Formula  Space group  Functional  Result
RbGdMgSe3  Cmcm  r²SCAN+rVV10 shifted to the HSE06 gap  refractive index at long wavelengths 2.19; electronic permittivity 4.79; refractive index at 589 nm 2.30; birefringence at long wavelengths 0.109; birefringence at 589 nm 0.142; Abbe number 14
KThO(AsO4)  C2/c, monoclinic  r²SCAN shifted to the HSE06 gap  refractive index at long wavelengths 1.71; electronic permittivity 2.93; refractive index at 589 nm 1.73; birefringence at long wavelengths 0.074; birefringence at 589 nm 0.078; Abbe number 50
RbNaOsF6  P312, trigonal  r²SCAN shifted to the HSE06 gap  refractive index at long wavelengths 1.44; electronic permittivity 2.08; refractive index at 589 nm 1.46; birefringence at long wavelengths 0.014; birefringence at 589 nm 0.022; onset of direct absorption at 1 per μm 2.35 eV
PbTiO3-type Bi2ZnVO6  -  r²SCAN+U shifted to the HSE06 gap  refractive index at long wavelengths 2.32; electronic permittivity 5.36; refractive index at 589 nm 2.41; birefringence at long wavelengths 0.074; birefringence at 589 nm 0.096; onset of direct absorption at 1 per μm 3.34 eV